- low-density amorphous structure of InGaZnO4 at 5.24 grams per cubic centimetre, O atom (bonded to 2 In and 1 Zn; 2.91 Å from the defect) at interstitial H (charge +1; as a hydroxyl; nearest metals Zn at 2.4 Å, Zn at 2.4 Å, In at 2.7 Å, In at 2.7 Å and In at 2.7 Å): HSE06 on r2SCAN geometries (remark: such values missed their lab check; a learned potential made the glass) quadrupole coupling C_Q of ¹⁷O 4.39 MHz